Computed values

InGaS2 (P63mc), neutral Ga vacancy, 32-atom cell
functional: HSEsol
calculated ε(lowest unoccupied) − ε(highest occupied): 0.000 eV

MgAuCu2 (P4/mmm), neutral Cu vacancy, 32-atom cell
functional: AM05
DOS within ~0.4 eV of E<sub>F</sub>: 0.302 states/eV per atom

Sc<sub>2</sub>MnNi<sub>2</sub> (C2/m), iron at the nickel position (Fe<sub>Ni</sub>), 1 in every 12 substituted
functional: hybrid DFT (HSE06)
DOS within ~0.4 eV of E<sub>F</sub>: 0.489 states/eV per atom
degree of spin polarisation around E<sub>F</sub>: 0.12 %
total magnetization of the cell: 1.409 μB
maximum spin magnetic moment on a single atom: 3.994 μB

Bi<sub>2</sub>Sb<sub>4</sub>Se<sub>3</sub>Te<sub>6</sub> (Cm), freestanding sheet, 1-layer
functional: PBEsol+D3(BJ)
electron affinity (EA): 4.32 eV

Ti<sub>3</sub>FeAl<sub>3</sub>Si<sub>2</sub> (P31m), nickel at the silicon position (Ni<sub>Si</sub>), 1 in every 6 substituted
functional: DFT-PBEsol
DOS within ~0.4 eV of E<sub>F</sub>: 0.669 states/eV per atom

CaNiGa<sub>2</sub> (Cmcm), (001) surface, 10.3-Å-thick slab
functional: r2SCAN+rVV10
DOS within ~0.2 eV of E<sub>F</sub>: 0.499 states/eV per atom

CoRuCu<sub>16</sub> (C2/m)
functional: DFT-PBEsol
volume per atom: 11.4 Å³/atom

RuCo<sub>2</sub>CuAl<sub>4</sub> (I4/mmm)
functional: PBEsol+DMFT
largest long-lived d-shell local moment in the paramagnetic state: 0.127 μB
maximum short-time (τ = 0) d-shell moment: 1.362 μB
quasiparticle mass renormalisation: 1.239

V4C3 (R-3m), (10-11) surface, 5.0 Å film
functional: r2SCAN+D3(BJ)-ATM
E<sub>vac</sub> − E<sub>F</sub>: 4.78 eV

Y<sub>2</sub>Pt<sub>6</sub>Si (R-3m), (0001) surface, 5.8-Å-thick slab
functional: hybrid DFT (HSE06)
calculated energy gap: 0.00 eV

tetragonal YSi<sub>2</sub>
functional: hybrid DFT (HSE06)
DOS within ~0.4 eV of E<sub>F</sub>: 0.321 states/eV per atom

TaTi<sub>2</sub>Si<sub>3</sub> (P2/m), (100) surface, 5.6-Å-thick slab
functional: DFT-PBEsol
E<sub>vac</sub> − E<sub>F</sub>: 3.59 eV

CaY<sub>2</sub>Ag<sub>6</sub> (P6/mmm), (10-10) surface, 7.0-Å-thick slab
functional: hybrid DFT (HSE06)
remark: doubtful: it includes the strain energy of another functional's geometry
surface energy: 0.94 J/m^2

HfZr2Ag (P4/mmm)
functional: DFT-PBEsol
volume per atom: 20.6 Å³/atom

CsCeCuS3 (Cmcm), Rb substituting for Cs, 25% Rb
functional: PBE0
remark: doubtful: differences from other cells or methods may come from unequal k-meshes, smearings or other settings
calculated largest E<sub>g</sub> near the Fermi energy: 2.637 eV
calculated ε(lowest unoccupied) − ε(highest occupied): 2.637 eV

V<sub>2</sub>Se<sub>3</sub> (C2/m), freestanding sheet, 1-layer
functional: DFT (r2SCAN)
remark: doubtful: the average over energy may be far from the value at the Fermi level itself, and can even change the other way
DOS within ~0.2 eV of E<sub>F</sub>: 0.361 states/eV per atom

Mg<sub>3</sub>ZnAl (C2/m), (110) surface, 8.4-Å-thick slab
functional: r2SCAN+D3(BJ)
E<sub>vac</sub> − E<sub>F</sub>: 3.56 eV

Ni<sub>3</sub>AgSn<sub>2</sub>Sb (Cm)
functional: DFT (r2SCAN)
shortest interatomic distance: 2.495 Å

GdCrO<sub>4</sub> zircon
functional: PBEsol+SOC
calculated energy gap: 0.00 eV

ZrPtS<sub>3</sub>Te (P3m1), iron at the platinum position (Fe<sub>Pt</sub>), 1 in every 4 substituted
functional: r2SCAN+rVV10
calculated ε(lowest unoccupied) − ε(highest occupied): 0.000 eV

YCu<sub>3</sub>Al<sub>2</sub> (P6/mmm), neutral yttrium self-interstitial (Y<sub>i</sub>), 54-atom simulation cell, with respect to the elemental phases
functional: rMS-RPBEl
remark: doubtful: it includes the strain energy of another functional's geometry
formation energy: 1.78 eV

Ta3WMo2 (Cmmm), (100) surface, 6.9 Å film
functional: r2SCAN+SOC
E<sub>vac</sub> − E<sub>F</sub>: 4.83 eV

Ba<sub>2</sub>SrZn (P4mm), (110) surface, 8.5-Å-thick slab
functional: MACE-MPA-0 (machine-learned potential)
surface energy: 0.32 J/m^2

Zr<sub>3</sub>Ti<sub>3</sub>GaSb<sub>2</sub> (P-62m), hafnium at the titanium position (Hf<sub>Ti</sub>), with 16.7% hafnium
functional: hybrid DFT (HSE06)
DOS within ~0.4 eV of E<sub>F</sub>: 0.317 states/eV per atom

Cu<sub>11</sub>Sb<sub>3</sub> (Pm), neutral antisite antimony on the copper sublattice (Sb<sub>Cu</sub>) (site 1 of 11), 28-atom supercell, Cu-rich conditions
functional: MACE-MPA-0 (machine-learned potential)
formation energy: 1.39 eV

Ta3WRu2, (101) film, about 9 Å thick ({310} on the underlying cubic axes), with Co for the outermost Ru
functional: hybrid DFT (HSE06)
calculated energy gap: 0.00 eV

CsNa2TaSe3S (Cm)
functional: DFT-PBEsol
mean nearest-neighbour distance of S: 2.260 Å
mean nearest-neighbour distance of Se: 2.405 Å

Au5Ga2SnPb (Cm)
functional: optPBE-vdW
heat of formation: -0.15 eV atom⁻¹

Ti2Fe2IrRhAl2 (P-4m2), neutral Ir vacancy, 32-atom cell, from the pure elements
functional: TPSS
formation energy: 3.94 eV

LaRuGe (P4/nmm), (100) surface, 4.3 Å film
functional: DFT (LDA)
DOS within ~0.2 eV of E<sub>F</sub>: 0.998 states/eV per atom

HfZrW<sub>2</sub>C<sub>4</sub> (C2/m), neutral carbon vacancy (V<sub>C</sub>) (next to 1 Hf, 3 W and 2 Zr), 32-atom supercell
functional: hybrid DFT (HSE06)
DOS within ~0.4 eV of E<sub>F</sub>: 0.246 states/eV per atom

AgH<sub>3</sub>NBr (P2<sub>1</sub>/m), (010) surface, 5.9-Å-thick slab
functional: rev-vdW-DF2
electron affinity (EA): 2.82 eV